Calculated properties

1. LaIr₃B [Cm, No. 8]: r2SCAN net magnetic moment μ 0.00 μB per atom
2. InV₂O₅(110) [Cmcm, No. 63]: r2SCAN vacuum work function 4.11 eV
3. Y₄TaN₅ [I4, No. 79]: r2SCAN ΔHf -1.78 eV atom⁻¹
4. In14Ga13Sn2P27 [Pm]: r²SCANh computed energy gap including spin-orbit interaction 0.62 eV, ρ_calc 4.57 g/cm^3, energy above the convex hull of competing phases 62 meV per atom
5. NbFeSn [Pnma, No. 62]: r2SCAN bulk modulus B0 135 GPa
6. Sc₃B₄Cl [P6̄m2, No. 187]: r2SCAN ΔHf -1.09 eV atom⁻¹
7. Ni₁₈SiSb₁₇ [Cm, No. 8]: r2SCAN ρ_calc 8.56 g/cm^3, energy above the convex hull of competing phases 39 meV per atom, atomization energy per atom 3.89 eV atom⁻¹, N(EF) 0.48 per eV per atom
8. Ta2Pd [P4/nmm]: r2SCAN ΔHf -0.27 eV atom⁻¹